DFT results

cubic ZnGa2O4(100) grown on tetragonal Ba2PbO4(001) / r²SCAN+rVV10 with HSE06 band edges / VBO (ZnGa2O4 relative to Ba2PbO4): -2.41 eV / CBO (ZnGa2O4 relative to Ba2PbO4): -0.402 eV
cubic GaSb(110) grown on half-Heusler YNiSb(110) / r²SCAN+rVV10 with HSE06 band edges / VBO (GaSb relative to YNiSb): -0.233 eV / CBO (GaSb relative to YNiSb): -0.0192 eV
tetragonal diplatinum silicide / r2SCAN / total magnetic moment per atom: 0.00 μB/atom
cubic TiN(100) deposited on α-Nd2S3(101) / r²SCAN+rVV10 with HSE06 band edges (remark: this method failed a lab check: a barrier's change between two metals on one substrate; 4f levels left out) / electron barrier height: -0.210 eV / hole barrier height: 1.64 eV
hexagonal SrP(10-10) on a cubic CaS(100) substrate / r²SCAN+rVV10 / W_sep: 0.820 J m-2 / shortest nearest-neighbor distance across the interface: 2.95 Å / interface dipole: -0.0723 eV
tetragonal MoSi2(101) deposited on trigonal CuScS2(11-20) / r²SCAN+rVV10 with HSE06 band edges (remark: this method failed a lab check: a barrier's change between two metals on one substrate) / electron barrier height: 0.645 eV / hole barrier height: 1.20 eV
face-centered cubic Ag(100) on a tetragonal BaTiO3(100) substrate / r²SCAN+rVV10 (remark: this method failed a lab check: work of separation) / W_sep: 1.14 J m-2
rhombohedral LaCuO3(11-20) on a γ-Sr2GeSe4(100) substrate / r²SCAN+rVV10 (remark: this method failed a lab check: work of separation) / W_sep: 1.04 J m-2
YOBr/W0.75Mo0.25Se2 van der Waals heterostructure / r²SCAN+rVV10 / Eb: 13.2 meV/Å^2 / interlayer distance: 3.59 Å / interface dipole: -0.0691 eV
AlSb/ZnTe on AlSb(110) / HSE06 + SOC (remark: this method failed a lab check: barrier for electrons) / CBO (ZnTe relative to AlSb): -0.0759 eV
P42/n Ag4SiO4(111) on R-3m CaCN2(01-12) / r²SCAN+rVV10 / W_sep: 0.888 J m-2 / shortest nearest-neighbor distance across the interface: 2.10 Å / interface dipole: 0.650 eV
interface between Cr(110) and TiO2(101) (rutile type) / r²SCAN+rVV10 (remark: this method failed a lab check: a work of adhesion's change between two substrates) / W_sep: 2.36 J m-2 / work of adhesion (limited to the metal's work of cohesion): 2.36 J m-2 / contact angle θ: 104 deg